| crystal | space group | system | functional | remark | result | lab value |
|---|---|---|---|---|---|---|
| Hf1 Mo1 Zr1 | I4mm, #107 | - | MACE-MPA-0 (machine-learned potential) | - | elastic stiffness constant C44 28.20 GPa; VRH Poisson's ratio 0.378; longitudinal wave velocity of the polycrystalline aggregate 3.982 km/s; polycrystalline transverse sound velocity 1.765 km/s; θ_D from the mean sound velocity 217.3 K | - |
| Ca6Mg2N | Fm-3m | - | DFT (PBEsol) | - | electronic density of states near the Fermi level (within about 0.2 eV) 0.859 states/eV per atom; Hill shear modulus 14.23 GPa; Young's modulus E in the Hill approximation 36.61 GPa; elastic stiffness constant C11 37.91 GPa; elastic stiffness constant C12 23.96 GPa; elastic stiffness constant C44 22.84 GPa | - |
| Ag1 Au2 Mg2 Y2 Zn1 | P-4m2, #115 | - | DFT (PBEsol) | - | E_f -0.6 eV atom⁻¹ | - |
| Cd4 Se2 Te3 Zn1 | R3m, #160 | - | optB88-vdW | doubtful: it includes the strain energy of another functional's geometry | E_f -0.5 eV atom⁻¹ | - |
| Al3 Ba2 Ga1 Te8 | P-42m, #111 | - | DFT (PBEsol) | - | E_f -0.8 eV atom⁻¹ | - |
| Cd1 Hg1 S2 | P3m1, #156 | (0001) biaxial strain, ε = +2.4% | DFT (PBEsol) | without LO-TO splitting | top zone-centre optical mode 280 cm⁻¹ | - |
| C1 Nb2 Si1 | Pmm2, #25 | - | WC | - | E_f -0.2 eV atom⁻¹ | - |
| F1 I3 K2 V1 | Immm, #71 | - | LDA+U | - | highest spin magnetic moment among all atomic sites 2.687 μB | - |
| Pb1 S5 Sn4 | C2/m, #12 | - | DFT (r2SCAN) | - | mean S-site bond distance (CN = 6) 2.922 angstrom | - |
| rock-salt ZrN | - | (110) biaxial strain, ε = +0.8% | hybrid DFT (HSE06) | - | electronic density of states near the Fermi level (within about 0.2 eV) 0.287 states/eV per atom; average Fermi velocity 11.62 10⁵ m/s | - |
| Ta5Mo3 | Cmmm | - | SevenNet-0 (machine-learned potential) | - | Hill shear modulus 32.42 GPa; Young's modulus E in the Hill approximation 92.63 GPa; VRH Poisson's ratio 0.428; longitudinal wave velocity of the polycrystalline aggregate 4.254 km/s; polycrystalline transverse sound velocity 1.506 km/s; θ_D from the mean sound velocity 196.9 K | - |
| Pt5Au | P4/mmm | +1.2% biaxial strain in the (001) plane | hybrid DFT (HSE06) | - | electronic density of states near the Fermi level (within about 0.2 eV) 1.033 states/eV per atom; strain energy per atom 2.437 meV/atom; average in-plane normal stress (+ tensile, − compressive) 0.799 GPa | - |
| diamond cubic Si | - | - | WC | - | calculated lowest direct bandgap 2.587 eV | smallest direct gap 3.4 eV (298 K, at Γ) |
| Hf1 O1 Sc2 V1 | P4/mmm, #123 | - | DFT (r2SCAN) | not the ground state; doubtful | lattice constant a 4.314 angstrom; unit-cell parameter c 4.560 angstrom | - |
| Al1 Ga2 N4 Sc1 | P2/m, #10 | - | DFT (PBEsol) | - | E_f -0.9 eV atom⁻¹ | - |
| BaSrBi2O2Te3 | Cm | on the lattice of BaSrBi2O2Se3 | HSE12s | - | calculated lowest direct bandgap 1.541 eV | - |